| compound | space group | system | functional | result |
|---|---|---|---|---|
| CoFeMnNi9 | Amm2 | - | PET-OMat-S (machine-learned potential) | atomic volume 11.0 Å^3/atom |
| ZrSeTe | P3m1 | - | DFT-LDA | density of states N(E) averaged over approximately EF ± 0.2 eV 0.273 states/eV per atom; mean Fermi velocity ⟨vF⟩ 4.509 10⁵ m/s |
| C4Nb5TiW2 | Pm | +0.8% axial strain in the [001] direction | DFT (PBEsol) | maximum first-shell bond length around niobium 2.220 Å; mean ε_trans -0.223 % |
| CrTiCN | Cm | +0.75% biaxial strain in the (001) plane | DFT (PBEsol) | unit-cell parameter a 5.100 Å; b 3.014 Å; lattice constant c 5.028 Å; ρ_calc 5.763 g/cc; mean NN distance 2.060 Å; min. N–1NN distance 2.088 Å |